Calculated properties

r2SCAN+rVV10 shifted to the HSE06 gap run on CuZn2SbSe4 (I-42m) finished: refractive index at long wavelengths = 3.16, electronic permittivity = 9.96, refractive index at 589 nm = 3.28, birefringence at long wavelengths = 0.195, birefringence at 589 nm = 0.167, onset of direct absorption at 1 per μm = 1.69 eV
r2SCAN+rVV10 shifted to the HSE06 gap run on MgHgCd2S4 (I-42m, No. 121) finished: refractive index at long wavelengths = 2.31, electronic permittivity = 5.33, refractive index at 589 nm = 2.52, birefringence at long wavelengths = 0.008, birefringence at 589 nm = 0.001, onset of direct absorption at 1 per μm = 2.25 eV